First-principles data

| Formula | Space group | Case | Functional | Remark | Result |
|---|---|---|---|---|---|
| Cu2MgSnTe4 | I-42m | - | DFT-HSE06 | - | theoretical electronic band gap 0.99 eV |
| (001)-oriented MgV4Ru5 surface | P4/mmm | - | DFT-r2SCAN | - | E_surf 1.80 J/m2 |
| Zn2SiS4 | I-42m | - | DFT-HSE06 | - | mean atomic volume 21.1 Å³ per atom |
| ordered Y2Hf1.875Ti0.125O7 | R-3m | - | DFT-r2SCAN | - | magnetic moment per atom 0.00 μB/atom |
| BaYAgSe3 | Cmcm | (001) surface | DFT-r2SCAN | - | E_surf 0.57 J/m2 |
| wurtzite zinc monoselenide | P63mc | - | r²SCANh | - | magnetic moment per atom 0.00 μB/atom |
| V5SiC2 | I4/mcm | Al_{i} center | DFT-r2SCAN | with one C atom pushed out of its site, with the framework broken | binding energy Eb of one inserted Al atom -4.48 eV |
| MgCdTe2 | P3m1 | - | r²SCAN+rVV10 | - | incompressibility 40 GPa |
| CrP2O7 | P21 | - | r²SCAN+U+rVV10 | - | G 47 GPa; Young's modulus of elasticity 114 GPa |
| Hf5Zn3 | P4/mmm | - | DFT-r2SCAN | - | G 59 GPa; Young's modulus of elasticity 152 GPa |
| (10-10)-oriented Pt3Te8 surface | R-3 | - | RPBE | relaxed again to a volume 8% larger than its try's | hydrogen adsorption energy calculated with the RPBE functional 0.086 eV; CO adsorption energy (RPBE) -0.31 eV; DFT-RPBE adsorption energy of atomic hydrogen minus that of CO 0.39 eV |
| (010)-oriented Sc12Cu5In surface | Immm | - | DFT-r2SCAN | - | workfunction 3.04 eV |